Q: What does rev-vdW-DF2 give for Ti(NH2)Br3 adsorbed on N/Ti-terminated TiN(100)?
A: The shortest bond from adsorbate Ti to surface N is 1.95 Å, the shortest bond from adsorbate Ti to surface Ti is 2.95 Å, the shortest bond from adsorbate Br to surface Ti is 2.69 Å, the shortest bond from adsorbate N to surface Ti is 2.17 Å, the longest Ti-Br bond length within the adsorbate is 2.57 Å and the Ti-N bond length within the adsorbate is 2.06 Å.